Calculated properties

1. BaSiS3 [C2/c]: r2SCAN+rVV10 and r2SCAN electron polaron mass 4.4 m_e
2. B36CCa3Si9 [#160]: DFT-r2SCAN electron polaron mass 0.69 m_e
3. Ca2HfO6Zr [#14]: DFT-r2SCAN electron polaron mass 1.9 m_e
4. double perovskite La2LiO6Ta: DFT-r2SCAN electron polaron mass 12 m_e
5. SrAgBiS3 [P21/m]: r2SCAN+rVV10 and r2SCAN electron polaron mass 0.61 m_e
6. C2CaO6Sr [#26]: DFT-r2SCAN electron polaron mass 3.7 m_e
7. INbO2 [#62]: r2SCAN+rVV10 and r2SCAN electron polaron mass 1.1 m_e, hole Frohlich coupling 1.44, hole polaron binding 78 meV, hole polaron mass 1.4 m_e
8. O6Te2Th [#14]: DFT-r2SCAN electron polaron mass 5.4 m_e
9. BiNbO4 [#15]: DFT-r2SCAN electron polaron mass 3.5 m_e
10. Sn4Se3S [Pm]: r2SCAN+rVV10 and r2SCAN electron polaron mass 0.26 m_e
11. Li2O3Pt [#12]: DFT-r2SCAN electron polaron mass 2.6 m_e
12. SrCaTiO4 [I4mm]: DFT-r2SCAN electron polaron mass 2.0 m_e, hole polaron mass 5.5 m_e